With r2SCAN meta-GGA, we obtain for gold diffusion in bulk face-centered cubic iridium (remark: this method missed its lab check) a Q = E$_f$ + E$_m$ (E$_f$ = 0 if no defect must form) of 3.96 eV.